Computed values

Q: What does r2SCAN+rVV10 give for a surface Al atom (bonded to 6 Ni and 2 Al, and to N of the adsorbate; 0.2 Å above the adsorbate-free surface's top heavy atom) beside intact adsorbed tBuNH2 on clean NiAl(110) (coverage 1.08 per nm²)?
A: The Al-Ni bond length (min) is 2.50 Å, the largest bond length d(Al–Ni) is 2.72 Å, the Al–Al bond length is 2.89 Å and the d(Al–N_ads) is 2.10 Å.